transition-state theory on r2SCAN+rVV10 run on otherwise H-covered Si(001)-2×1, with one Ga atom just under the site, reaction SiHCl3(g) → SiHCl2* + Cl* (dissociative adsorption) at the two atoms of one dimer (bare Si and bare Si), 2.36 nm² cell (remark: this method missed its lab check on barriers) finished: log10 k_ads→TS (k in s⁻¹) at 800 °C = 9.9, log10 k_ads→TS (k in s⁻¹) at 1000 °C = 10.2
r2SCAN+rVV10 run on isolated Co atom on substrate-free 1T-HfSe₂ single layer with a cross-layer Se vacancy pair on nearest-neighbour top and bottom sites, at the first-order saddle point of the penetration path finished: distance of the atom from the monolayer mid-plane = 0.44 angstrom, QTAIM charge of Co = -0.60 e, atomic moment of cobalt by Hirshfeld analysis = 1.35 μ_B, net magnetic moment (spin) = 1 μ_B, shortest Co-Hf distance = 2.38 angstrom, shortest Co-Se distance = 2.63 angstrom